DFT results

We ran r2SCAN+rVV10 on the band of the antisymmetric Si-C stretch of CH3 bonded to Si (mixed with the rock of CH3 bonded to Si; motion of the slab's own bonds; one mode per cell) on amorphous SiO2 with 4.1 Si-CH3 per nm² (in-plane cell area of 1.5 nm²) (remark: one small patch, and a learned potential made the glass) and found that its d_avg of the bonds involved in the stretching mode is 1.845 Å, its Cartesian IFC between the bonded atoms in the bond direction is 16.2 eV/Å² and its relative contribution of the named vibration to the band is 43 %.